DFT results

ωB97M-V//ωB97X-D3(BJ) run on the gas-phase dissociative ionization e⁻ + LaH(OEt)2 → LaH(OEt)⁺ + OEt + 2 e⁻ (remark: not checked against measurements; a structure keeps a stray imaginary mode) finished: thermochemical threshold energy at 0 K = 9.82 eV
HSE06 run on Si (elemental silicon), Pt-Si pair (Pt_Si–Siᵢ), net spin 1 μB at charge +1 and 0 μB at charge 0 (remark: it has rearranged away from the named sites; such energies were too low in their lab check) finished: vertical emission energy if radiative (electron capture at charge +1) = 1.00 eV, vertical photoionization energy (hole release from charge +1) = 0.14 eV